{"compound": "Hf2GeO6", "space_group": "P4_2/mnm", "method": "HSE06", "εs": 21.3}
{"compound": "NiRh2O4", "space_group": "Imma", "method": "r2SCAN+U with the gap of HSE06, with independent particles", "extinction coefficient k of the film at 248 nm": 1.05, "real part of the film's complex refractive index at 248 nm": 2.29}
{"compound": "Co2Ni13", "space_group": "P-1", "method": "Meep, on r2SCAN", "wire-grid PER at 365 nm [dB]": 25.2, "wire-grid transmittance T at λ = 365 nm [%]": 71}
{"compound": "Ho2CuGe3", "space_group": "P3m1", "method": "r²SCAN", "compression modulus [GPa]": 88}
{"compound": "Ba2Ti3O8", "space_group": "C2/m", "method": "r²SCAN", "atomic volume [Å³/atom]": 14.4}
{"compound": "La4Mg", "space_group": "I4/mmm", "method": "r²SCAN", "density [g cm⁻³]": 5.37, "decomposition energy ΔEd (compound minus competing phases) [meV per atom]": -14, "crystal binding energy relative to isolated atoms [eV per atom]": 3.55, "electronic DOS g(EF) [per eV per atom]": 0.90}
{"compound": "KBa3Ce3PaAs8", "space_group": "R-3m", "method": "r²SCAN", "net magnetic moment μ [μB per atom]": 0.00}
{"compound": "NaAgIn2Te4", "space_group": "I-4", "system": "temperature: 300", "method": "Boltzmann equation in PET-MAD, on a structure that the potential relaxed and DFT didn't", "mean lattice thermal conductivity κL at 300 K (BTE, machine learning potential) [W m-1 K-1]": 0.72, "largest eigenvalue of the κl tensor at 300 K (MLIP + BTE) [W m-1 K-1]": 0.75, "MLIP-BTE phonon thermal conductivity at 300 K, minimised over all directions [W m-1 K-1]": 0.66, "lattice thermal conductivity anisotropy ratio κ_max/κ_min at 300 K (BTE, machine-learned potential)": 1.13, "mean lattice contribution to the thermal conductivity at 300 K with all elements monoisotopic (Boltzmann equation, machine-learnt potential) [W m-1 K-1]": 0.72, "average phonon broadening relative to mode frequency at 300 K from the BTE with a machine-learning force field [%]": 4.39}
{"compound": "ScRhSe3", "space_group": "R3c", "system": "temperature: 600, bands: hse06", "method": "Boltzmann transport with scattering in proportion to the density of states (r2SCAN's bands fitted to HSE06's, with spin-orbit coupling)", "thermopower of the undoped material at 600 K with DOS-proportional scattering [μV K⁻¹]": 264}
{"compound": "YBi3Te6", "space_group": "R-3m", "system": "temperature: 300", "method": "Boltzmann equation in r2SCAN+rVV10", "Tr(κL)/3 at 300 K from DFT (r2SCAN) and the Boltzmann transport equation [W m-1 K-1]": 1.52, "minimum principal component of κph(300 K) from the BTE at the r²SCAN level [W m-1 K-1]": 0.66, "anisotropy factor κ_lat(max)/κ_lat(min) at T = 300 K from the BTE with the r2SCAN meta-GGA": 2.95, "mean phonon Γ/ω at 300 K (r2SCAN BTE) [%]": 1.83, "ratio of coherence conductivity κc to total lattice thermal conductivity κL at 300 K (BTE with the r2SCAN functional) [%]": 8.55}
{"compound": "Ni4SiB(0 0 1) surface", "space_group": "Pm", "system": "spin polarization neglected", "method": "r²SCAN", "γ_surf [J m⁻²]": 2.33}
{"compound": "GeSbTe3(01-18) surface", "space_group": "R3m", "method": "r2SCAN+rVV10", "γ_surf [J m⁻²]": 0.34}
{"compound": "LiYCd2Te4", "space_group": "P-3m1", "system": "bands: hse06, direction: fastest, kelvin: 300, field: 100, length: 50", "method": "ensemble Monte Carlo (on r2SCAN's valleys corrected by HSE06)", "maximum electron drift velocity [10⁷ cm/s]": 0.67, "applied field needed to bring electrons to 90% of their highest drift velocity [kV/cm]": 120, "electron drift velocity at 100 kV/cm [10⁷ cm/s]": 0.54, "average carrier energy for electrons under a 100 kV/cm applied field [eV]": 0.089, "average electron velocity over the first 50 nm at 100 kV/cm [10⁷ cm/s]": 0.53, "μe along the field (Monte Carlo) [cm2/V·s]": 60}
{"compound": "Be4Sc2CO2N2", "space_group": "I4/mmm", "method": "r²SCAN", "net magnetic moment μ [μB per atom]": 0.00}
{"compound": "Na9Cr5O10", "space_group": "P-3m1", "method": "r²SCAN", "net magnetic moment μ [μB per atom]": 0.00}
{"compound": "TiNbS3", "space_group": "P3m1", "method": "r²SCAN", "enthalpy of formation [eV per atom]": -1.42}
{"compound": "LiNi2Al4", "space_group": "R-3m", "system": "wavelength: 800, thickness: 10", "method": "PBEsol, from the optical spectrum", "plasma frequency of the conduction electrons [eV]": 7.25}
{"compound": "Y2Pt2O7", "space_group": "Fd-3m", "system": "temperature: 300, grain: 50", "method": "Boltzmann equation in PET-MAD, on a structure that the potential relaxed and DFT didn't", "relative weight of the Wigner coherence term in κ_lat at 300 K (BTE with an ML interatomic potential) [%]": 2.59, "relative contribution of four-phonon processes to the scattering of heat-carrying modes at 300 K, from the Boltzmann transport equation with a machine-learned potential [%]": 2.9, "mean free path above which phonons carry half of the heat at 300 K (Boltzmann transport, machine-learned potential) [nm]": 200.2, "lattice thermal conductivity κa at 300 K (Boltzmann transport, ML potential) [W m-1 K-1]": 21.58, "κL along b at 300 K (BTE, MLIP) [W m-1 K-1]": 21.58, "MLIP-based BTE lattice thermal conductivity along c at 300 K [W m-1 K-1]": 21.58}
{"compound": "Sr2Sn2V4WMoO22", "space_group": "P1", "method": "DD-RSH-CAM with spin-orbit coupling", "calculated smallest vertical gap relative to the band gap Eg, both from DD-RSH-CAM [eV]": 0.11}
{"compound": "RuP", "space_group": "Pnma", "system": "no spin", "method": "r²SCAN", "atomic volume [Å³/atom]": 13.4}
{"compound": "Hf4TaMo7", "space_group": "R-3m", "method": "r²SCAN", "atomic volume [Å³/atom]": 18.1}
{"compound": "Au3NbTe4", "space_group": "P-43m", "system": "temperature: 300", "method": "Boltzmann equation in r2SCAN+rVV10", "Tr(κL)/3 at 300 K from DFT (r2SCAN) and the Boltzmann transport equation [W m-1 K-1]": 2.64, "minimum principal component of κph(300 K) from the BTE at the r²SCAN level [W m-1 K-1]": 2.64, "anisotropy factor κ_lat(max)/κ_lat(min) at T = 300 K from the BTE with the r2SCAN meta-GGA": 1.00, "mean phonon Γ/ω at 300 K (r2SCAN BTE) [%]": 2.76, "ratio of coherence conductivity κc to total lattice thermal conductivity κL at 300 K (BTE with the r2SCAN functional) [%]": 1.82}
{"compound": "A15 Ta3Sb(1 1 1) surface", "method": "r²SCAN", "E_vac − EF [eV]": 3.91}
{"compound": "NaMg2AlSe4", "space_group": "Pmn21", "method": "r²SCAN", "enthalpy of formation [eV per atom]": -1.34}
{"compound": "La4ThPo5", "space_group": "I4/m", "system": "(001) surface", "method": "r²SCAN", "γ_surf [J m⁻²]": 0.43}
{"compound": "Li3Ti2V3FeCo4Ge5", "space_group": "Imm2", "method": "HSE06", "calculated smallest direct band-gap energy Eg,dir [eV]": 1.47}
{"compound": "LuYO3", "space_group": "P6_3cm", "method": "r²SCAN", "density [g cm⁻³]": 7.18, "decomposition energy ΔEd (compound minus competing phases) [meV per atom]": 64, "crystal binding energy relative to isolated atoms [eV per atom]": 7.20}
{"compound": "Sc7Hf2TaN10(1 0 -3) surface", "space_group": "P2/m", "method": "r²SCAN", "γ_surf [J m⁻²]": 1.51}
{"compound": "MgHgAs8", "space_group": "C222_1", "method": "r²SCAN", "density [g cm⁻³]": 5.64, "decomposition energy ΔEd (compound minus competing phases) [meV per atom]": 38, "crystal binding energy relative to isolated atoms [eV per atom]": 2.63}
{"compound": "LaAsO4 (lanthanum orthoarsenate)", "space_group": "I4_1/amd", "method": "r²SCAN", "compression modulus [GPa]": 117}
{"compound": "CsB3Se5", "space_group": "P2_1/c", "method": "r²SCAN", "enthalpy of formation [eV per atom]": -0.47}
{"compound": "TiRe3Ru2B9", "space_group": "P-62m", "method": "r²SCAN", "atomic volume [Å³/atom]": 9.7}